DFT results

At the HSE06-D3(BJ)//r2SCAN+rVV10 level, the ligand transfer F* + HCl → Cl* + HF, which hands Cl to a top Al atom (originally bonded to 6 F) on α-AlF3(01-12) at its sixfold-coordinated site (surface unit cell of 1.92 nm²) (remark: not checked against measurements) shows an energy of the most strongly bound state found relative to the separated reactants of -1.19 eV and an E(separated products) − E(most strongly bound state found) of 1.44 eV. According to RPBE//r2SCAN+rVV10, the ligand transfer F* + Al(C2H5)3 → C2H5* + AlF(C2H5)2, which hands C2H5 to a top Al atom (originally bonded to 2 O and 2 F) on amorphous Al2O3 film surface carrying 7.2 fluorine atoms per nm² (surface unit cell of 1.11 nm²) (remark: not checked against measurements; one patch of a glass that a learned potential made; the surface is metastable, as it has a lower form) has an energy of the most strongly bound state found relative to the separated reactants of -1.08 eV and an E(separated products) − E(most strongly bound state found) of 0.90 eV.